Simulation summary

compound & space group & method & remark & energy relative to the composition-weighted average of NbTa$_{5}$ and NbRu$_{5}$ in their Cmmm forms [meV per atom] \\
\hline
NbTaRu4 & Amm2 & r2SCAN & doubtful: the cell and its end members may not have kept one structure & -86.94 \\